Calculated properties

r2SCAN on HSE06 geometries run on MgO (Fm-3m), Pt on Mg's site, charge +1, spin 1/2, about D4h symmetry, nucleus: Mg with 6 O at 2.07 to 2.18 Å, 4.24 Å from the atom with the most spin, mean of 4 alike (remark: the isotropic part lacks core polarization) finished: isotropic HFCC of magnesium-25 = -0.53 MHz, ²⁵Mg axial hyperfine parameter b (A∥ = a + 2b) = -0.10 MHz